Calculated properties

Ti₃Co₂Zn [#123] was studied in r2SCAN, where its ε″ (interband, 0.5 eV) equals 79, its ε″ (interband, 0.75 eV) equals 43, its ε″ (interband, 1 eV) equals 25, its ε″ (interband, 1.25 eV) equals 23, its ε″ (interband, 1.5 eV) equals 19 and its ε″ (interband, 2 eV) equals 19.